Sn3PbS3Se (space group Pmmm); DFT-PBEsol; highest zone-centre vibration of the computed cell: 219.7 cm⁻¹